Simulation summary

| compound | space group | functional | remark | energy relative to the R3m order [meV/atom] |
|---|---|---|---|---|
| GaAlAs2 | F-43m | r2SCAN+D3(BJ) | doubtful: it includes the strain energy of another functional's geometry | 0.027 |